Calculated properties

We ran DFT-PBE on Y<sub>2</sub>ZnSe<sub>4</sub> (yttrium zinc selenide) (space group No. 227) and found that its softest optical mode frequency at q = 0 (negative if unstable) is 48.51 cm^-1.
When TaNbO<sub>5</sub> (tantalum niobium oxide) (space group No. 107) is calculated with RPBE (remark: doubtful: it includes the strain energy of another functional's geometry), the enthalpy of formation is -2.55 eV atom⁻¹.
We ran PET-OMat-S (machine-learned potential) on BiCrO<sub>3</sub> (bismuth chromium oxide) (space group No. 155) (remark: without LO-TO splitting) and found that its highest-frequency Γ mode without LO–TO splitting is 587 cm^-1.
We ran PBE+U on brookite (TiO<sub>2</sub>) ((010)-plane biaxial strain: +1.6%) and found that its CBM effective mass is 1.38 m_0. Measurements on unstrained TiO2 (anatase, I41/amd) find an electron mass of 1 m_e (approximate).
We ran WC on SrLaFe2O6 (space group P4/mmm) (spins ferromagnetic) (remark: doubtful: it includes the strain energy of another functional's geometry) and found that its enthalpy of formation is -2.35 eV atom⁻¹.
When CaTi2O5 (space group Pmmn) (at 5 GPa) is calculated with hybrid DFT (HSE06), the computed smallest valence-to-conduction band gap at the same k-point is 4.715 eV.
When ZrCoP (space group P-62m) is calculated with SevenNet-l3i5 (machine-learned potential), the c<sub>44</sub> is 54.91 GPa, the Hill-averaged Poisson ratio is 0.395, the longitudinal sound velocity v<sub>l</sub> (polycrystalline) is 5.725 km s⁻¹, the aggregate shear-wave velocity V<sub>S</sub> is 2.389 km s⁻¹ and the Θ<sub>D</sub> (elastic) is 331.6 K.
We ran MACE-MPA-0 (machine-learned potential) on BaPbZr<sub>2</sub>O<sub>6</sub> (barium lead zirconium oxide) (space group No. 123) and found that its energy per atom referenced to the Amm2 structure is 21.34 meV atom⁻¹.
When TaVWN<sub>3</sub> (tantalum vanadium tungsten nitride) (space group No. 38) (+1.2% strain applied along the [001] axis) is calculated with DFT (r2SCAN), the distance from tantalum to the furthest atom in its first coordination sphere is 2.194 angstrom and the strain averaged over the two transverse directions is -0.238 %.
We ran DFT (r2SCAN) on orthorhombic WMo₂ReS₈ (space group Pmm2) (+1.5% [001] uniaxial strain) and found that its N(E) within ~0.4 eV of E<sub>F</sub> is 0.221 states/eV per atom.
When ordered Si<sub>0.5</sub>Ge<sub>0.375</sub>Sn<sub>0.125</sub> (space group No. 25) is calculated with DFT (LDA), the volume is 22.2 Å3/atom.
We ran DFT (r2SCAN) on Nb6BiSb (space group Pm-3) (+4.5% shear strain between [001] and [110]) and found that its ⟨d<sub>NN</sub>⟩ is 2.705 angstrom, its shortest bond length from Nb to its first coordination sphere is 2.622 angstrom and its distance from niobium to the furthest atom in its first coordination sphere is 3.354 angstrom.
When Li<sub>2</sub>PbTiO<sub>4</sub> (lithium lead titanium oxide) (space group No. 119) (external pressure of 6 GPa) is calculated with DFT-PBEsol, the volume is 11.7 Å3/atom.
We ran DFT-PBEsol on MoFeCo3Cu3 (space group P-4m2) and found that its enthalpy of formation is 0.16 eV atom⁻¹.
When Ti<sub>3</sub>InN (titanium indium nitride) (space group No. 221) is calculated with DFT-PBE, the volume is 14.8 Å3/atom.
We ran MACE-MPA-0 (machine-learned potential) on Y2ScAlO6 (space group P-6m2) (+0.5% biaxial strain in the (0001) plane) (remark: without LO-TO splitting) and found that its highest-frequency Γ mode without LO–TO splitting is 820 cm^-1.
We ran r²SCAN+rVV10 on YGaInN<sub>3</sub> (yttrium gallium indium nitride) (space group No. 156) and found that its bulk modulus is 191 GPa.
We ran DFT-PBE on zinc-blende SnC (space group F-43m) and found that its arithmetic mean of the Voigt and Reuss shear moduli is 85.59 GPa, its VRH-averaged elastic modulus E is 208.7 GPa, its c<sub>11</sub> is 198.2 GPa, its c<sub>12</sub> is 86.56 GPa and its c<sub>44</sub> is 114.0 GPa.
When W<sub>3</sub>TaS<sub>2</sub>Se<sub>6</sub> (space group No. 6) (+1.5% strain applied along the [001] axis) is calculated with DFT (r2SCAN), the N(E) within ~0.4 eV of E<sub>F</sub> is 0.236 states/eV per atom.
When HfZr<sub>2</sub>TaSe<sub>8</sub> (hafnium zirconium tantalum selenide) (space group No. 12) (shear strain of +2.4% between the [001] and [010] directions) is calculated with DFT-PBEsol (remark: doubtful), the N(E) within ~0.4 eV of E<sub>F</sub> is 0.284 states/eV per atom.
When TaTiSiGe (space group No. 47) ((001)-plane biaxial strain: -1%) is calculated with DFT-PBE, the distance from titanium to the furthest atom in its first coordination sphere is 2.591 angstrom and the ε<sub>⊥</sub> (normal to the (001) plane) is 0.990 %.
We ran DFT-PBE on CoBC (space group No. 187) (external pressure of 6 GPa) and found that its volume is 7.5 Å3/atom.
When HfSSe (space group No. 156) is calculated with rev-vdW-DF2, the c<sub>33</sub> is 39.20 GPa and the c<sub>44</sub> is 11.59 GPa.
When HfTe<sub>2</sub> (hafnium telluride) (space group No. 164) is calculated with rev-vdW-DF2, the volume is 30.9 Å3/atom.